DFT results

Interstitial H in Zn2MoO4(TeO3) [P21] was studied in r2SCAN with HSE06 band edges, where its number of unpaired spins in charge state +1 equals 0.00, its number of unpaired spins in charge state 0 equals 1 and its number of unpaired spins in charge state -1 equals 0.00.
Within DD-RSH-CAM, Mg on Ga's site in GaAl3N4 [Cm] (remark: further charges may be stable) is found to have an E(0/-) - E$_{VBM}$ of 1.18 eV and an E$_{CBM}$ - E(0/-) of 4.47 eV.